Computed values

formula & case & theory & remark & activation energy of diffusion for the defect in the +1 charge state, 100–400 °C [eV] & log10 of the diffusion prefactor in cm²/s (charge +1, 100 to 400 °C) \\
\hline
interstitial hydrogen in amorphous indium germanium oxide (In:Ge = 5:1) & 155-atom sample no. 4 & r²SCAN + transition-state theory & a learned potential made the glass; the activation energy is too high, to judge by measurements on In-Ga-Zn oxides & 1.13 & -2.3 \\
interstitial H in amorphous In-Ga-Mg oxide (In:Ga:Mg = 1:1:1) & 154-atom sample no. 3 & HISS + transition-state theory with r²SCAN prefactors & a learned potential made the glass; the activation energy is too high, to judge by measurements on In-Ga-Zn oxides & 1.55 & -0.9 \\